## Si(110) with singly terminated top-layer atoms (9.6 per nm² carrying F instead of H, any others keeping H), recoil ejection of SiF from the surface, kick along the outward normal to the group SiF as a whole, which has 3 Si-Si bonds to the surface and whose Si lies 1.34 Å below the highest atom, 1.25 nm² cell at 0 K, one trajectory after a recoil of 8.71 eV
r2SCAN molecular dynamics results
attractive force drawing SiF back to the surface after 8.89 fs: 2.98 eV/Å
attractive force drawing SiF back to the surface after 18.4 fs: 3.85 eV/Å
attractive force drawing SiF back to the surface after 29.08 fs: 3.26 eV/Å
attractive force drawing SiF back to the surface after 42.29 fs: 2.34 eV/Å
attractive force drawing SiF back to the surface after 58.42 fs: 2.07 eV/Å
attractive force drawing SiF back to the surface after 80.29 fs: 0.89 eV/Å

## H-capped Si0.5Ge0.5(100)-(2×1) surface (one H per dimer atom) in which 0.8 H per nm² have been exchanged for F, recoil ejection of SiF from the surface, kick along the outward normal to the group SiF as a whole, which has 2 Si-Si and 1 Si-Ge bonds to the surface and whose Si lies 1.57 Å below the highest atom, 1.22 nm² cell at 0 K, one trajectory after a recoil of 8.598 eV
r2SCAN molecular dynamics results
attractive force drawing SiF back to the surface after 8.8 fs: 3.39 eV/Å
attractive force drawing SiF back to the surface after 19.3 fs: 4.47 eV/Å
attractive force drawing SiF back to the surface after 29.8 fs: 2.64 eV/Å
attractive force drawing SiF back to the surface after 44.8 fs: 1.17 eV/Å
attractive force drawing SiF back to the surface after 59.8 fs: 1.11 eV/Å
attractive force drawing SiF back to the surface after 77.8 fs: 0.95 eV/Å